First-principles data

cation-codoped polar orthorhombic HfO<sub>2</sub> containing La (6.25% of cation sites) and Ta (6.25% of cation sites), stress-free, one quasi-random Hf28La2Ta2O64 cell, uniform polarization reversal with oxygen crossing the cation planes, through Pbcm | r2SCAN (remark: the same calculation in r2SCAN+rVV10 missed its lab check; real films switch at far lower fields) | intrinsic switching field from the maximum slope of the energy path, forward 18.5 MV/cm | intrinsic switching field from the maximum slope of the energy path, backward 17.6 MV/cm